Calculated properties

zinc-blende gallium arsenide, Cl substitutional on As, charge 0, C2v symmetry
functional: RPBE at r2SCAN's lattice
mean distance from Cl to 2 Ga neighbours (for the defect's Cl, 64-site cell, one k-point): 2.431 Å